DFT results

r2SCAN run on ThNi5 (space group P6/mmm) finished: maximum on-site magnetic moment = 0.41 μ_B, spontaneous magnetization = 0.19 T, magnitude of the spin polarization at the Fermi level = 49 %, energy of the lowest non-ferromagnetic order relative to the ferromagnetic state = 17 meV per magnetic atom
r2SCAN+U run on SrCu(AsO4)F (space group P2_12_12_1, No. 19) (remark: the magnetic order is undecided) finished: maximum on-site magnetic moment = 0.74 μ_B, spontaneous magnetization = 0.00 T, energy of the lowest non-ferromagnetic order relative to the ferromagnetic state = 0.0 meV per magnetic atom
r2SCAN+rVV10 run on Ni8Ge (space group I4/mmm, No. 139) finished: maximum on-site magnetic moment = 0.62 μ_B, spontaneous magnetization = 0.50 T, magnitude of the spin polarization at the Fermi level = 50 %, energy of the lowest non-ferromagnetic order relative to the ferromagnetic state = 26 meV per magnetic atom
r2SCAN run on Co9Si4B2 (space group I-42m, No. 121) finished: maximum on-site magnetic moment = 0.85 μ_B, spontaneous magnetization = 0.50 T, magnitude of the spin polarization at the Fermi level = 17 %, energy of the lowest non-ferromagnetic order relative to the ferromagnetic state = 44 meV per magnetic atom
r2SCAN run on CoPd2F9 (space group P-3, No. 147) finished: maximum on-site magnetic moment = 2.68 μ_B, spontaneous magnetization = 0.32 T, energy of the lowest non-ferromagnetic order relative to the ferromagnetic state = 6 meV per magnetic atom
r2SCAN run on Ce2PSe (space group I4_1/amd, No. 141) (remark: the magnetic order is undecided) finished: maximum on-site magnetic moment = 1.01 μ_B, spontaneous magnetization = 0.24 T, magnitude of the spin polarization at the Fermi level = 31 %, energy of the lowest non-ferromagnetic order relative to the ferromagnetic state = 0.0 meV per magnetic atom
r2SCAN run on BaNd2CuO5 (space group P4/mbm) (remark: 4f moments left out; the magnetic order is undecided) finished: maximum on-site magnetic moment = 0.61 μ_B, spontaneous magnetization = 0.09 T, energy of the lowest non-ferromagnetic order relative to the ferromagnetic state = 0.0 meV per magnetic atom
r2SCAN run on NbAu (space group P4/nmm, No. 129) (remark: the magnetic order is undecided) finished: maximum on-site magnetic moment = 0.40 μ_B, spontaneous magnetization = 0.00 T, magnitude of the spin polarization at the Fermi level = 0.00 %, energy of the lowest non-ferromagnetic order relative to the ferromagnetic state = -3 meV per magnetic atom
r2SCAN+U run on CuCd(AsO4)(OH) (space group Pnma, No. 62) finished: maximum on-site magnetic moment = 0.74 μ_B, spontaneous magnetization = 0.00 T, energy of the lowest non-ferromagnetic order relative to the ferromagnetic state = -1 meV per magnetic atom
r2SCAN+rVV10 run on CdMnAl4Se8 (space group P-4, No. 81) finished: maximum on-site magnetic moment = 4.32 μ_B, spontaneous magnetization = 0.00 T, energy of the lowest non-ferromagnetic order relative to the ferromagnetic state = -3 meV per magnetic atom
r2SCAN run on Gd2ZrO5 (space group Pnma, No. 62) (remark: the magnetic order is undecided) finished: maximum on-site magnetic moment = 6.88 μ_B, spontaneous magnetization = 0.00 T, energy of the lowest non-ferromagnetic order relative to the ferromagnetic state = -2 meV per magnetic atom
HSEsol run on GaCrO3 (space group R-3, No. 148) finished: maximum on-site magnetic moment = 2.41 μ_B, spontaneous magnetization = 0.00 T, energy of the lowest non-ferromagnetic order relative to the ferromagnetic state = -44 meV per magnetic atom
r2SCAN+U run on Ruddlesden–Popper Sr3V2O7 (space group I4/mmm) (remark: the magnetic order is undecided) finished: maximum on-site magnetic moment = 0.75 μ_B, spontaneous magnetization = 0.00 T
r2SCAN run on calcite-type TiBO3 (space group R-3c) (remark: the magnetic order is undecided) finished: maximum on-site magnetic moment = 0.74 μ_B, spontaneous magnetization = 0.25 T, energy of the lowest non-ferromagnetic order relative to the ferromagnetic state = 0.0 meV per magnetic atom
r2SCAN run on Sc6OsO12 (space group R-3, No. 148) (remark: the magnetic order is undecided) finished: maximum on-site magnetic moment = 0.88 μ_B, spontaneous magnetization = 0.11 T, energy of the lowest non-ferromagnetic order relative to the ferromagnetic state = -2 meV per magnetic atom
r2SCAN run on NiV2Te2O10 (space group P-1, No. 2) finished: maximum on-site magnetic moment = 1.62 μ_B, spontaneous magnetization = 0.00 T, energy of the lowest non-ferromagnetic order relative to the ferromagnetic state = -5 meV per magnetic atom